Simulation summary

Calculations on the reaction O-H* + Cu(hfac)2 → O-Cu(hfac)* + Hhfac (Cu(hfac)2 = bis(hexafluoroacetylacetonato)copper) on methylated amorphous SiO2 with 2.8 Si-CH3/nm² and 1.4 OH/nm² (model of SiOCH) (2.90 nm² cell, gas at 10 Pa) with transition-state theory on HSE06-D3(BJ)//r²SCAN+rVV10 (remark: r2SCAN+rVV10 missed its lab check on sticking probabilities; one patch of a glass that a learned potential made; the slab may have a lower form) yield a log₁₀ of the net reaction rate per surface site (s⁻¹) at 150 °C, side reactions ignored of -3.9, a log₁₀ of the net reaction rate per surface site (s⁻¹) at 250 °C, side reactions ignored of -3.6, a log₁₀ of the net reaction rate per surface site (s⁻¹) at 350 °C, side reactions ignored of -3.4 and a log₁₀ of the net reaction rate per surface site (s⁻¹) at 450 °C, side reactions ignored of -3.2.
Calculations on the reaction Si(OH)(OtBu)3 → Si(OtBu)3* + OH* (Si(OH)(OtBu)3 = tris(tert-butoxy)(hydroxy)silane) at a full inhibitor layer of (dimethylamino)trimethylsilane (bound by SiMe3(NMe2) → SiC5H14N* + ½ H2; 2.0 per nm²), less one molecule per cell, on bare (110) face of molybdenum (1.54 nm² cell) with optB88-vdW//r²SCAN+rVV10 (remark: not checked against measurements; from a constrained structure, not a true saddle) yield a ΔE‡ relative to the separated reactants of -0.33 eV, a reaction barrier from the adsorbed state of 1.11 eV and a TS energy on the inhibited surface relative to that on the uninhibited surface, each at its best site of 1.39 eV.
With transition-state theory on r²SCAN+rVV10, we obtain for the reaction Ru(EtCp)(NC4H4) → C11H12NRu* + H* (by C-H scission, on the surface's metal atoms; Ru(EtCp)(NC4H4) = (ethylcyclopentadienyl)(pyrrolyl)ruthenium) at a full inhibitor layer of butanethiol (bound by BuSH → C4H9S* + ½ H2; 5.6 per nm²), less one molecule per cell, on bare TiN(100) (1.78 nm² cell, gas at 10 Pa) (remark: not checked against measurements; from a constrained structure, not a true saddle; the final products' energy is unknown; the reference layer relaxed to a lower form; with estimated vibrations) a log₁₀ of the net reaction rate per surface site (s⁻¹) at 150 °C, side reactions ignored of -48.1, a log₁₀ of the net reaction rate per surface site (s⁻¹) at 250 °C, side reactions ignored of -39.1 and a log₁₀ of the net reaction rate per surface site (s⁻¹) at 350 °C, side reactions ignored of -32.9.
With r²SCAN+rVV10, we obtain for the reaction [C3H3N2]H* + Hf(NMe2)4 → [C3H3N2]Hf(NMe2)3* + HNMe2 (Hf(NMe2)4 = tetrakis(dimethylamido)hafnium) at a full inhibitor layer of imidazole (bound by imidazole + OH* → C3H3N2* + H2O; 3.3 per nm²) on a-HfO2 (6.7 OH/nm²) (1.19 nm² cell) (remark: one patch of a glass that a learned potential made) a shorter reacting H-N distance at the transition state of 1.14 Å, a TS H···N distance, longer reacting contact of 1.49 Å, a shorter reacting Hf-N distance at the transition state of 2.21 Å and a TS Hf···N distance, longer reacting contact of 3.69 Å.